First-principles data

Q: What does r²SCAN give for GaBP2 (space group P-4m2)?
A: The computed minimum direct band gap is 0.996 eV.

Task: estimate the HSE06@PBE result for Li2S (space group Fm-3m) (on the lattice of Li2Se).
Answer: computed minimum direct band gap 4.454 eV